Computed values

When the reaction BH3(g) → BH2* + H* (dissociative adsorption) at facing atoms of two dimer rows (bare Si and bare Si) on clean Si(001)-(2×1) (2.36 nm² slab cell) is calculated with rev-vdW-DF2//r2SCAN+rVV10 (remark: not checked against measurements; the path was followed in a higher electronic state), the reaction energy (from the separated reactants to the product) is -2.18 eV.
We ran HSE06-D3(BJ)//r2SCAN+rVV10 on the reaction SiMe3(NMe2) → SiC5H15N(H)* (in which the surface's O-H bond parts, with what it took from the surface in brackets; SiMe3(NMe2) = (dimethylamino)trimethylsilane) on amorphous WO3 with 4.1 OH per nm² (a model of tungsten's native oxide) (1.46 nm² cell) (remark: not checked against measurements; one patch of a glass that a learned potential made) and found that its reaction energy (from the separated reactants to the adsorbed products) is -1.91 eV.
When the reaction Ru(chd)(CO)3 → Ru(chd)(CO)3* (between the inhibitors; Ru(chd)(CO)3 = tricarbonyl(1,3-cyclohexadiene)ruthenium) at a full inhibitor layer of bis(dimethylamino)dimethylsilane (bound by SiMe2(NMe2)2 → SiC6H17N2* + ½ H2; 1.9 per nm²) on pristine Ru(0001) (lateral cell area: 1.57 nm²) is calculated with r2SCAN+rVV10 (remark: not checked against measurements; the inhibitors move aside, over an unknown barrier), the reaction energy (from the separated reactants to the adsorbed products) is -1.96 eV.
When the reaction [C6H5N]H* + CoCp2 → [C6H5N]Co(C5H5)* + CpH (CoCp2 = bis(cyclopentadienyl)cobalt) at a full inhibitor layer of aniline (bound by aniline → C6H6N* + ½ H2; 2.0 per nm²) on bare Co(0001) (1.47 nm² cell) is calculated with optB88-vdW//r2SCAN+rVV10 (remark: not checked against measurements), the reaction energy (from the separated reactants to the separated products) is -0.14 eV.